{"formula": "orthorhombic BaCr2La2O9Ti", "sg": "Cmmm, orthorhombic", "xc": "HSE06", "calculated band gap Eg [eV]": 3.48}
{"formula": "orthorhombic As2Pd8Zn3", "sg": "Cmmm, orthorhombic", "xc": "HSE06", "calculated band gap Eg [eV]": 0.00}
{"formula": "Rh2Ge", "sg": "P63/mmc", "xc": "HSE06", "calculated band gap Eg [eV]": 0.00}
{"formula": "Bi2W2O9", "sg": "Pbcn", "xc": "HSE06", "calculated band gap Eg [eV]": 3.58, "experiment": "Bi2W2O9 (aurivillius-like): band gap 3.0 eV"}
{"formula": "monoclinic C14H10N2O5", "sg": "P21, monoclinic", "xc": "r²SCAN+rVV10", "calculated band gap Eg [eV]": 2.42}
{"formula": "orthorhombic Ag3Br8Re", "sg": "C222, orthorhombic", "xc": "r²SCAN+rVV10", "calculated band gap Eg [eV]": 0.00}
{"formula": "tetragonal AuSb4U2", "sg": "P-4m2, tetragonal", "xc": "r²SCAN+rVV10", "calculated band gap Eg [eV]": 0.00}
{"formula": "cubic C4CoLiO4", "sg": "P-43m, cubic", "xc": "r2SCAN", "calculated band gap Eg [eV]": 4.43}
{"formula": "K-dawsonite (potassium aluminum carbonate hydroxide)", "xc": "GW (G0W0@r²SCAN)", "calculated band gap Eg [eV]": 8.94}
{"formula": "monoclinic BGaH5NO9P2", "sg": "P21/c, monoclinic", "xc": "HSE06", "calculated band gap Eg [eV]": 6.93}
{"formula": "hexagonal GdHTe", "sg": "P-6m2, hexagonal", "xc": "HSE06", "calculated band gap Eg [eV]": 2.36}
{"formula": "trigonal FeK3O9Ta2", "sg": "P-3m1, trigonal", "xc": "r²SCAN+U", "calculated band gap Eg [eV]": 0.00}
{"formula": "thiospinel CoRh2S4", "sg": "Fd-3m, cubic", "xc": "HSE06", "calculated band gap Eg [eV]": 1.44}
{"formula": "cubic ClO18Ru6Sr4", "sg": "I23, cubic", "xc": "r2SCAN", "calculated band gap Eg [eV]": 0.00}
{"formula": "NiCoTe2", "sg": "Ibam", "xc": "HSE06", "calculated band gap Eg [eV]": 0.00}
{"formula": "cubic CuPPd", "sg": "F-43m, cubic", "xc": "HSE06", "calculated band gap Eg [eV]": 0.00}